First-principles data

[PET-OMAD-S (machine-learned potential)] Cs2I3Br (No. 8): ΔH_f = -1.29 eV per atom
[DFT (PBEsol)] HfCo2NiSi5 (No. 156), tin substitutional on silicon (SnSi) (site 5 of 5), substitution level 1/20: N(E) within ~0.4 eV of E_F = 0.382 states/eV per atom
[DFT (PBEsol)] GaAl4AsSb4 (No. 44) (remark: without LO-TO splitting): highest Γ-point phonon frequency = 339 cm⁻¹
[rev-vdW-DF2] rhombohedral CrCl3, 2D sheet, layer number N = 1: cleavage energy = 0.22 J/m²
[WC] BeZnS2 (No. 33), (100)-oriented surface, thickness t = 9.3 Å: valence band maximum below the vacuum level = 6.27 eV
[DFT (PBEsol)] CaYCuTe3 (No. 11), (010)-oriented surface, thickness t = 4.2 Å: calculated minimum direct energy gap = 1.583 eV
[r2SCAN meta-GGA] In2GaP2As (No. 6), neutral phosphorus vacancy (VP) (site 4 of 4), 24-atom supercell, referenced to the pure elements: defect formation energy = 2.92 eV
[HSE06 hybrid DFT] ZnGaAsS (R3m), (11-20) surface, 13.7 Å film: E_surf = 0.54 J/m²
[r2SCAN meta-GGA] Ta3Co5 (No. 65): V/N = 12.9 A^3/atom
[vdW-DF2] AuAl (No. 193): N(E) within ~0.4 eV of E_F = 0.216 states/eV per atom
[r2SCAN meta-GGA] Nb2Mo5W (No. 71): N(E) within ~0.4 eV of E_F = 0.477 states/eV per atom, mixing enthalpy with respect to Immm NbMo3 and Immm NbW3 = 5.585 meV/atom
[DFT (PBEsol)] La4Co2ZnCd2 (No. 6): N(E) within ~0.4 eV of E_F = 0.891 states/eV per atom